Simulation summary

r2SCAN gives Sn_In + H near the interface of amorphous HfO2 on amorphous In3GaZn2O8 (z = 3.1 Å into amorphous In3GaZn2O8, with z = 0 at interface 1) (remark: one site in one model; not checked against measurements) a binding energy (positive if bound) relative to interstitial H 6.3 Å into the amorphous In3GaZn2O8 (Fermi level at the VBM of amorphous In3GaZn2O8) of -0.20 eV, a binding energy (positive if bound) relative to interstitial H 6.3 Å into the amorphous In3GaZn2O8 (Fermi level at mid-gap of amorphous In3GaZn2O8) of -0.20 eV and a binding energy (positive if bound) relative to interstitial H 6.3 Å into the amorphous In3GaZn2O8 (Fermi level at the CBM of amorphous In3GaZn2O8) of -0.20 eV.
transition-state theory on ωB97M-V//r2SCAN+rVV10 predicts that the reaction RuO4 → RuO4* (with its Ru=O added across a bond of the surface's Si, which opens) on amorphous SiO2 with 4.1 F per nm² (1.45 nm² cell, gas at 10 Pa) (remark: r2SCAN+rVV10 missed its lab check on sticking probabilities; a higher saddle may lie on the way; an unconfirmed saddle; its electronic state is in doubt; one patch of a glass that a learned potential made; the product can fall back, so it assumes a further step that takes 1 s; the product is barely a minimum; the slab has a lower form; with estimated vibrations) has a log10 of the net rate per site in s⁻¹, ignoring competing reactions (150 °C) of -21.7, a log10 of the net rate per site in s⁻¹, ignoring competing reactions (250 °C) of -20.0, a log10 of the net rate per site in s⁻¹, ignoring competing reactions (350 °C) of -18.8 and a log10 of the net rate per site in s⁻¹, ignoring competing reactions (450 °C) of -17.9.
r2SCAN predicts that interstitial Pt in beta-Si3N4 [P63/m] (net spin 0 μB at charge +2 and 1 μB at charge +1) (remark: the spin is unsure; a lower electronic state was found; such values missed their lab check) has a relaxation energy (charge +2, from the geometry of charge +1) of 0.85 eV, a Huang Rhys factor (charge +2, from the geometry of charge +1) of 14, an effective phonon energy (charge +2, along the +2/+1 configuration coordinate) of 52 meV, a relaxation energy (charge +1, from the geometry of charge +2) of 0.96 eV, a Huang Rhys factor (charge +1, from the geometry of charge +2) of 17 and an effective phonon energy (charge +1, along the +2/+1 configuration coordinate) of 48 meV.
ωB97M-V//ωB97X-D3(BJ) predicts that gaseous InF2(NH2) (name: amidodifluoroindium) has a N 2p share of the orbital emptied by vertical ionization of 88 % and a root-mean-square radius of the orbital emptied by vertical ionization of 1.2 Å.
a collision-limit estimate on PBE0-D3(BJ) with Lindemann falloff predicts that the gas-phase reaction Al(N(CH3)2)Cl2 → Al(CH3NCH2)Cl2 + H (remark: not checked against measurements) has a log10 of an upper bound on the rate constant in s⁻¹ (300 °C, in 100 Pa of N2) of -15.7.
ωB97M-V//ωB97X-D3(BJ) predicts that the reaction CF3CH2OCF2CHF2⁺(g) → CF3CH2OCF2⁺(g) + CHF2(g) (parent molecule: 1,1,2,2-tetrafluoroethyl 2,2,2-trifluoroethyl ether) (remark: not checked against measurements) has a dissociation energy at 0 K of 0.50 eV.
optB88-vdW//rev-vdW-DF2 predicts that the reaction Ti(N(CH3)2)2(CH3)Cl* → Ti(N(CH3)2)2Cl* + CH3* on Al-terminated Al3Ti(110) (remark: this method puts whole depositions too far uphill) has a reaction energy (each species adsorbed separately) of -0.11 eV.
harmonic transition-state theory on rev-vdW-DF2 gives the reaction TiI* → Ti* + I* on Si/Ti-terminated C54-TiSi2(131) (axes a < b < c) (remark: this method missed its lab check on barriers) a log10 of the forward rate constant in s⁻¹ (200 °C) of 4.8, a log10 of the forward rate constant in s⁻¹ (300 °C) of 6.1, a log10 of the forward rate constant in s⁻¹ (400 °C) of 7.0 and a log10 of the backward rate constant in s⁻¹ (300 °C, per site at unit coverages) of 12.3.